Calculated properties

According to HSE06 hybrid DFT, monoclinic Na2TlInF6 (Pc) has a computed smallest direct gap of 5.76 eV.
At the r²SCAN+D4 level, BTeOF7 (P-1) shows a computed smallest direct gap of 5.20 eV.